According to HSEsol, Al3GaBi4 (P-43m) (+0.5% biaxial strain in the (001) plane) has a calculated smallest direct gap of 0.174 eV.
According to HSEsol, La2ScTaO7 (Cmmm, #65) has a calculated smallest direct gap of 4.175 eV.